Simulation summary

When monoclinic Ba$_4$Zn$_2$PNAs$_2$ (space group Pm) is calculated with AM05 (remark: doubtful: it includes the strain energy of another functional's geometry), the ΔH$_{mix}$ relative to Ba$_2$ZnNAs (P21/m) and Ba$_2$ZnPAs (P21/m) is 14.90 meV per atom.